Calculated properties

According to MACE-MPA-0 (machine-learned potential), Zr$_{2}$Mg$_{3}$Ge [Pmm2, no. 25] has a formation energy per atom of -0.05 eV atom⁻¹.